AM05 gives MoVS2Te2 (P-6m2) (remark: doubtful: it includes the strain energy of another functional's geometry) an E_f of -0.52 eV atom⁻¹.
r2SCAN+rVV10 gives In3GaSe3S (Pm, #6) an E_f of -0.67 eV atom⁻¹.
r2SCAN meta-GGA predicts that GaAl5As6 (Pmm2, #25) has an E_f of -0.60 eV atom⁻¹.
DFT (PBEsol) gives phenacite-type Ge3N4 (remark: doubtful: it includes the strain energy of another functional's geometry) an E_f of -0.21 eV atom⁻¹. In experiments on Ge3N4 (phase not stated), the formation enthalpy is -15.1 kcal/mol (298 K).